Computed values

Formula & Symmetry & Case & Method & Calculated VBM–CBM gap [eV] \\
\hline
orthorhombic Ga1 Na1 Se1 Te1 & I2_12_12_1 & - & HSE06 & 2.55 \\
tetragonal Al1 B1 F4 & I-42m & - & DD-RSH-CAM & 6.89 \\
tetragonal Hg2 S1 Te1 & I-42d & - & N12-SX & 0.00 \\
rhombohedral As6 Ga5 In3 P2 & R3m & at 1 GPa & r²SCANh+SOC & 0.77 \\
CaMgAgY & F-43m & +1.2% uniaxial strain along [110] & r²SCAN & 0.00 \\
trigonal Cu1 Ni1 Sb2 & P-3m1 & - & HSEsol & 0.00 \\
rhombohedral Ga4 In1 Sb5 & R3m & (0001) plane strained biaxially by +1.2% & HSE06 & 0.33 \\
monoclinic Ba4 Ge1 Si1 Te8 & Pm & - & DD-PBE0 & 1.56 \\